Task: estimate the optB88-vdW//rev-vdW-DF2 result for the reaction CH3OH* → CH3* + OH* on Ru(0001) precovered with 1.3 dmbd per nm² (1.59 nm² cell, dmbd: 2,3-dimethylbutadiene) (remark: the same calculation in rev-vdW-DF2 missed its lab check on clean surfaces' barriers; only an estimate, as no saddle converged).
Answer: barrier height from the adsorbed reactant to the transition state 1.28 eV, reverse barrier referenced to the products adsorbed separately 2.03 eV and transition-state level on the energy profile, with the gas-phase reactant as zero 0.60 eV

Q: What does RPBE//rev-vdW-DF2 give for SiH3CH3* dissociation to SiH2CH3* + H* over Ti-precovered (17.6 nm⁻²), Si-terminated C54-TiSi2(111) (supercell area of 1.36 nm²) (remark: the program warned about an electronic state; an adsorbed state may be short-lived; it may split as it lands)?
A: The barrier height from the adsorbed reactant to the transition state is 0.03 eV.

Task: estimate the RPBE//rev-vdW-DF2 result for the decomposition of SiH2I2* to SiH2I* + I* over Co/Si-terminated CoSi(100) in the presence of coadsorbed CH2CHCH2 (3.4 nm⁻²) (supercell area of 1.17 nm²) (remark: the layer rearranges into a higher form than its reference, and a lower one may exist; it may split as it lands; the barrier may be too high, as the path starts above the reactants' lowest state; the reactant is unbound in this method, so this means little).
Answer: barrier height from the adsorbed reactant to the transition state 0.67 eV

Task: estimate the r2SCAN+rVV10//rev-vdW-DF2 result for Rh(acac)(CO)2(a) → Rh(CH3C(O)CHC(CH2)O)(CO)2(a) + H(a) over Rh(111) with 3.8 nm⁻² of preadsorbed CO (1.57 nm² cell, acac: acetylacetonate) (remark: the same calculation in rev-vdW-DF2 missed its lab check on clean surfaces' barriers; the slab's lower magnetic state isn't used).
Answer: barrier height from the adsorbed reactant to the transition state 0.45 eV, transition-state level on the energy profile, with the gas-phase reactant as zero -3.75 eV and transition-state destabilization relative to the clean surface, both energies referenced to the gas (positive = less stable) -0.13 eV